diamond cubic Si in Fd-3m, interstitial Cd, charge +1, spin 1/2, about Td symmetry, nucleus: Si with 4 Si at 2.34 to 2.47 Å and 1 Cd at 2.54 Å, 2.54 Å from the atom with the most spin, mean of 4 alike by DD-PBE0 on HSE06 geometries (remark: this charge is never the stable one; probably depends on the cell's size) -> site spin magnetisation (Voronoi-cell integration) 0.024 electrons
IGZO in P2/m, F interstitial defect adjacent to a F interstitial defect (F_i–F_i), Ga and Zn ordered in rows, charge -1, spin 1/2, about Cs symmetry, nucleus: Zn with 6 O at 2.00 to 2.29 Å, 2.24 Å from the atom with the most spin by r²SCAN on HSE06 geometries (remark: this charge is never the stable one) -> site spin magnetisation (Voronoi-cell integration) 0.015 electrons
monoclinic HfO2 in P21/c, interstitial C, charge +1, spin 1/2, about C1 symmetry, nucleus: Hf with 7 O at 2.05 to 2.34 Å and 1 C at 2.32 Å, 2.32 Å from the atom with the most spin by PBEsol on HSE06 geometries -> site spin magnetisation (Voronoi-cell integration) -0.003 electrons
α-quartz silicon dioxide, Pb replacing Si (Pb_Si), charge +1, spin 1/2, about C1 symmetry, nucleus: Si with 4 O at 1.60 to 1.64 Å, 3.35 Å from the atom with the most spin by r²SCAN on HSE06 geometries (remark: HSE06, which gave the structure, may spread the hole too far) -> site spin magnetisation (Voronoi-cell integration) -0.002 electrons
3C-silicon carbide, H interstitial defect adjacent to a Si vacancy defect (H_i–Vac_Si), 3C polytype, charge -1, spin 1, about C3v symmetry, nucleus: C with 4 Si at 1.88 to 1.91 Å, 2.97 Å from the atom with the most spin, mean of 6 alike by r²SCAN on HSE06 geometries -> site spin magnetisation (Voronoi-cell integration) 0.033 electrons
β-silicon nitride in P6_3/m, P replacing Si adjacent to C replacing N (P_Si–C_N), charge -1, spin 1/2, on the N site with 3 Si at a mean 1.74 Å, about Cs symmetry, nucleus: Si with 4 N at 1.68 to 1.74 Å, 3.0 Å from the atom with the most spin, mean of 2 alike by DFT-HSE06 (remark: this charge is never the stable one) -> site spin magnetisation (Voronoi-cell integration) 0.044 electrons, s-orbital spin population in the atom's PAW sphere 0.009 electrons, integrated p spin density inside the atomic PAW sphere 0.016 electrons, d-orbital spin population in the atom's PAW sphere 0.008 electrons
cubic indium sesquioxide, interstitial O adjacent to Si replacing In (O_i–Si_In), charge +2, spin 1/2, on the In site with 6 O at a mean 2.19 Å, about C1 symmetry, nucleus: In with 6 O at 2.07 to 2.49 Å, 3.09 Å from the atom with the most spin by PBEsol on HSE06 geometries -> site spin magnetisation (Voronoi-cell integration) 0.004 electrons
sinoite (disilicon dinitride oxide), H interstitial defect adjacent to antisite O on the N sublattice (H_i–O_N), charge +1, spin 1/2, about C1 symmetry, nucleus: Si with 1 O at 1.62 Å and 3 N at 1.72 to 1.73 Å, 2.85 Å from the atom with the most spin by DD-PBE0 on HSE06 geometries (remark: this charge is never the stable one) -> site spin magnetisation (Voronoi-cell integration) -0.001 electrons
gallium(III) phosphide, P vacancy defect (Vac_P), charge -2, spin 1/2, about C2 symmetry, nucleus: Ga with 3 P at 2.39 to 2.58 Å and 1 Ga at 2.73 Å, 3.25 Å from the atom with the most spin, mean of 2 alike by PBEsol on HSE06 geometries (remark: this charge is never the stable one) -> site spin magnetisation (Voronoi-cell integration) 0.062 electrons
HfZrO4 in Pc, vacancy of O next to a vacancy of O, polar orthorhombic phase, Hf and Zr in alternate (001) planes, charge +1, spin 1/2, on the O site with 1 Hf and 2 Zr at a mean 2.11 Å and the O site with 2 Hf and 2 Zr at a mean 2.19 Å, about C1 symmetry, nucleus: Hf with 6 O at 2.03 to 2.24 Å, 3.91 Å from the atom with the most spin by DFT-HSE06 -> site spin magnetisation (Voronoi-cell integration) 0.180 electrons, s-orbital spin population in the atom's PAW sphere 0.003 electrons, integrated p spin density inside the atomic PAW sphere 0.005 electrons, d-orbital spin population in the atom's PAW sphere 0.070 electrons
C in Fd-3m, F on C's site, charge +2, spin 1/2, about C3v symmetry, nucleus: C with 4 C at 1.53 to 1.55 Å, 2.53 Å from the atom with the most spin, mean of 3 alike, the higher in isotropic coupling's size of 2 such by r²SCAN on HSE06 geometries -> site spin magnetisation (Voronoi-cell integration) 0.007 electrons
rutile stannic oxide in P4_2/mnm, N replacing O (N_O), charge +2, spin 1/2, about C1 symmetry, nucleus: Sn with 6 O at 2.01 to 2.20 Å, 2.93 Å from the atom with the most spin by DFT-HSE06 (remark: this charge is never the stable one) -> site spin magnetisation (Voronoi-cell integration) 0.010 electrons, s-orbital spin population in the atom's PAW sphere 0.005 electrons, integrated p spin density inside the atomic PAW sphere 0.007 electrons, d-orbital spin population in the atom's PAW sphere 0.006 electrons
zircon-type hafnium orthosilicate, oxygen divacancy (Vac_O–Vac_O), charge +1, spin 1/2, about C2v symmetry, nucleus: Si with 4 O at 1.62 to 1.65 Å, 5.43 Å from the atom with the most spin, mean of 2 alike by PBEsol on HSE06 geometries -> site spin magnetisation (Voronoi-cell integration) 0.003 electrons
monoclinic ZrO2 in P21/c, La on Zr's site, charge +1, spin 1, about C1 symmetry, nucleus: La with 7 O at 2.32 to 2.42 Å, part of the defect, 2.35 Å from the atom with the most spin by r²SCAN on HSE06 geometries (remark: a lower, rearranged state exists) -> site spin magnetisation (Voronoi-cell integration) 0.039 electrons
cubic yttrium(III) oxide, interstitial O (O_i), charge +1, spin 1/2, about C1 symmetry, nucleus: Y with 6 O at 2.16 to 2.32 Å, 2.29 Å from the atom with the most spin by r²SCAN on HSE06 geometries -> site spin magnetisation (Voronoi-cell integration) -0.006 electrons
zinc-blende Si0.5Ge0.5, H interstitial defect adjacent to a Si vacancy defect (H_i–Vac_Si), an ordered alloy, charge -2, spin 1/2, about Cs symmetry, nucleus: Si with 4 Ge at 2.40 Å, 6.19 Å from the atom with the most spin, mean of 2 alike by DD-PBE0 on HSE06 geometries -> site spin magnetisation (Voronoi-cell integration) 0.009 electrons